DFT results

## adsorbate-free Mo (110) facet, surface Mo atom (bonded to 10 Mo, and to C and Co of the adsorbate; level with the adsorbate-free surface's top heavy atom) beside the adsorbed product of the step CoCp(CO)2 → Co(C5H5)(CO)* + CO*, coverage 0.89 × 10¹⁴ cm⁻²
RPBE ΔSCF on r2SCAN+rVV10 geometries results
remark: its lab check passed, but had no case like this; the product may have lower forms
Mo 3d5/2 BE (vs. EF, one-point calibration to experiment): 227.83 eV
XPS chemical shift of Mo 3d5/2 from the substrate component: -0.07 eV

## monoclinic HfO2(010) between Mo(110) electrodes, Mo atom (bonded to 9 Mo at 2.57 to 3.19 Å and 1 Hf at 3.32 Å; in the electrode's outer plane) in a stack
r2SCAN ΔSCF results
remark: atoms' shifts narrowly missed their lab check; one small model of the interface
Mo 3d5/2 BE (vs. EF, calibrated to one measured line): 227.83 eV
Mo 3d core-level shift relative to the mean binding energy inside the electrode: -0.31 eV

## α-cristobalite SiO2 (101) with silanol number αOH = 4.9 nm⁻² (single silanols), Mo atom (in Cl3HMoS; bonded to 3 Cl and S, and to O of the surface) of the adsorbed product of the step O-MoCl4* + H2S → O-MoCl3(SH)* + HCl (earlier: MoCl5 binds at O-H and loses Cl as HCl), coverage 0.61 × 10¹⁴ cm⁻²
PBEsol ΔSCF on r2SCAN+rVV10 geometries results
remark: its lab check passed, but had no case like this; its calibration, in a metal, may not carry over; the product may have lower forms; less sure, as electrons probably drifted into a level that the hole pulls down; about the mean of a spin-split line; functionals disagree widely; less sure for a transition metal in a compound
EB(Mo 3d5/2) (adsorbate-free surface E_vac = 0, calibrated to one experimental line): 237.60 eV

## bare RuAl(110), Mo atom (in C5MoO5; bonded to 5 C and O, and to 2 Al of the surface) of reacted Mo(CO)6 (split into C5MoO5 (on Al and Ru) and CO (on Al and Ru)), coverage 1.00 per nm²
PBEsol ΔSCF on r2SCAN+rVV10 geometries results
remark: its lab check passed, but had no case like this; its calibration, in a metal, may not carry over; other products may be lower; less sure for a transition metal in a compound
Mo 3d5/2 BE (vs. EF, one-point calibration to experiment): 227.48 eV

## bare Co(0001), Mo atom (in Cl2MoO; bonded to O and 2 Cl, and to 2 Co of the surface) of reacted MoOCl4 (split into Cl2MoO (on Co) and 2 × Cl (on Co)), coverage 1.19 per nm²
PBEsol ΔSCF on r2SCAN+rVV10 geometries results
remark: its lab check passed, but had no case like this; its calibration, in a metal, may not carry over; other products may be lower; about the mean of a spin-split line; less sure for a transition metal in a compound
Mo 3d5/2 BE (vs. EF, one-point calibration to experiment): 228.84 eV